Relaxed structures from a DFT study of the reaction SiH3Cl* → SiH2Cl* + H* on Si-terminated IrSi(011) (axes b < a < c) precovered with 4.4 PF3 per nm²

They can include metastable forms and reference structures, such as a clean host or a free molecule. Learned potentials proposed many of the starting structures, and made any amorphous part.

A slab (F21Ir48P7Si48), relaxed in rev-vdW-DF2 with the first 48 atoms held:
124
Lattice="13.176 0 0 -5.5698 11.9409 0 0 0 25" pbc="T T F"
Si 6.923 2.416 6
Si -0.296 2.818 6
Si 2.237 5.401 6
Si 8.194 5.803 6
Si -2.449 8.386 6
Si 3.507 8.788 6
Si 6.04 11.371 6
Si -1.179 11.774 6
Ir 0.398 0.6 6.788
Ir 4.62 2.107 6.788
Ir 8.888 3.585 6.788
Ir -0.066 5.092 6.788
Ir 4.201 6.571 6.788
Ir 8.423 8.078 6.788
Ir -0.485 9.556 6.788
Ir 3.737 11.063 6.788
Ir 6.696 0.194 7.05
Ir 10.963 1.672 7.05
Ir 2.009 3.179 7.05
Ir 6.277 4.657 7.05
Ir -2.677 6.164 7.05
Ir 1.59 7.643 7.05
Ir 5.812 9.15 7.05
Ir -3.096 10.628 7.05
Si 2.703 0.961 7.837
Si 8.66 1.364 7.837
Si 11.193 3.947 7.837
Si 3.973 4.349 7.837
Si 6.506 6.932 7.837
Si -0.713 7.334 7.837
Si 1.82 9.917 7.837
Si 7.777 10.319 7.837
Si 12.434 0.724 8.916
Si 5.215 1.126 8.916
Si 7.747 3.709 8.916
Si 0.528 4.111 8.916
Si 3.061 6.694 8.916
Si 9.018 7.096 8.916
Si -1.625 9.68 8.916
Si 4.331 10.082 8.916
Ir 10.131 0.415 9.704
Ir 1.222 1.894 9.704
Ir 5.444 3.401 9.704
Ir 9.712 4.879 9.704
Ir 0.758 6.386 9.704
Ir 5.025 7.864 9.704
Ir -3.929 9.371 9.704
Ir 0.339 10.849 9.704
Ir 3.301 0.002 9.895
Ir 7.541 1.505 9.908
Ir -1.38 2.986 9.903
Ir 2.846 4.493 9.909
Ir 7.101 5.965 9.898
Ir -1.837 7.465 9.904
Ir 2.419 8.95 9.904
Ir 6.65 10.452 9.897
Si 3.514 2.277 10.706
Si 9.472 2.679 10.771
Si -1.128 5.229 10.782
Si 4.781 5.663 10.783
Si 7.351 8.21 10.763
Si 0.104 8.625 10.762
Si 2.687 11.189 10.757
Si -4.614 11.649 10.765
Si 6.202 2.483 11.829
Si 8.548 5.142 11.845
Si -3.202 8.412 11.843
Si -0.802 11.048 11.827
Si 5.297 11.42 11.849
Si 0.078 2.141 11.87
Si 1.459 5.457 11.88
Si 3.867 8.097 11.861
Ir 6.879 0.246 12.476
Ir 10.948 1.88 12.515
Ir 6.282 4.858 12.526
Ir -2.509 6.23 12.52
Ir 1.576 7.832 12.539
Ir 5.99 9.214 12.502
Ir -3.116 10.808 12.468
Ir 2.154 3.264 12.563
Ir 4.209 1.301 12.746
Ir 8.293 2.824 13.236
Ir -0.502 4.294 13.196
Ir 3.651 5.833 13.19
Ir 8.015 7.272 13.204
Ir -1.042 8.856 13.188
Ir 3.327 10.25 13.185
Ir 7.453 11.828 13.168
Si 9.124 0.63 13.328
Si 4.444 3.57 13.32
Si 8.226 9.599 13.318
Si 0.982 10.027 13.341
Si 1.916 1.048 13.373
Si 10.304 4.046 13.37
Si -0.284 6.629 13.412
Si 5.67 7.032 13.377
P -1.665 9.369 15.236
P 7.521 2.554 15.297
P 8.333 6.764 15.323
P 3.437 9.788 15.342
P 7.019 11.729 15.336
P -0.401 3.845 15.356
P 3.232 5.716 15.357
F 7.192 1.096 15.821
F 6.187 3.223 15.822
F -3.151 9.376 15.793
F -1.262 10.805 15.75
F 9.777 6.532 15.925
F 0.497 2.719 15.998
F 2.736 4.366 16.015
F 7.643 5.504 15.973
F 4.337 8.656 15.975
F 6.512 10.384 15.996
F 11.583 0.766 16.054
F 11.434 3.508 16.131
F 2.236 6.69 16.09
F 2.092 9.433 16.106
F 0.648 -0.001 16.299
F 0.037 5.035 16.297
F 4.479 5.924 16.304
F 3.862 10.967 16.298
F 7.829 7.815 16.383
F -1.024 8.541 16.418
F 8.47 2.971 16.48
